DFT results

compound	system	method	remark	QCC C_Q for Zn-67 [MHz]
amorphous Ga-Zn oxide (Ga:Zn = 2:1)	Zn atom (bonded to 5 O; to 6 O without the defect; 3.00 Å from the defect) at interstitial H (charge -1; as H on metal; nearest metals Ga at 1.7 Å, Zn at 1.8 Å, Ga at 2.2 Å, Zn at 3.0 Å and Ga at 3.1 Å)	LAK on r²SCAN geometries	such values missed their lab check; a learned potential made the glass; usually not the lowest form at this charge	20.0